CeThO4 in P4/nmm, substrate: SrTiO3(001) / DFT-r2SCAN / ε_misfit on SrTiO3(001) (best simple lattice match): 0.0 % / misfit strain for the best symmetry-preserving match to SrTiO3(001): 0.0 % / misfit strain for the best simple symmetry-preserving match to SrTiO3(001): 0.0 % / minimum matching area on SrTiO3(001) within 2% lattice mismatch: 15 Å²
Sr4Ti3O10 in I4/mmm, substrate: SrTiO3(001) / DFT-r2SCAN / ε_misfit on SrTiO3(001) (best simple lattice match): 0.1 % / misfit strain for the best symmetry-preserving match to SrTiO3(001): 0.1 % / minimum matching area on SrTiO3(001) within 2% lattice mismatch: 15 Å²